First-principles data

When MoCl4 adsorbed on Mo(110) precovered with 10.7 Si per nm² (1.12 nm² cell) is calculated with rev-vdW-DF2 (remark: this method missed its lab check on clean surfaces; an adsorbed state may be short-lived; it may split as it lands), the change in adsorption energy from the clean surface (positive if weaker) is 3.42 eV.

When H2 adsorbed on Ru(0001) precovered with 0.6 cymene per nm² (1.59 nm² cell, cymene: p-cymene) is calculated with rev-vdW-DF2 (remark: this method missed its lab check on clean surfaces; it may split as it lands; the clean surface's cell may differ in width), the change in adsorption energy from the clean surface (positive if weaker) is 0.04 eV.